in-plane Ru-vacancy migration at the Σ3(112)[1-10] symmetric tilt GB in RuAl (CsCl type) by DFT-r2SCAN (remark: not checked against measurements) => segregation energy relative to the same defect in bulk RuAl (negative = favourable) -0.17 eV